DFT results

We ran rev-vdW-DF2 on the reaction Ru(CH2CHCH2)2(cod)* → Ru(CH2CHCH2)2* + cod* on Ru(0001) precovered with 7.5 CO per nm² (1.59 nm² cell, cod: 1,5-cyclooctadiene) (remark: this method missed its lab check on clean surfaces' barriers; only an estimate, as no saddle converged; the clean surface's value is doubtful) and found that its ΔΔE_TS (covered − clean, each vs. gas phase) is 0.57 eV.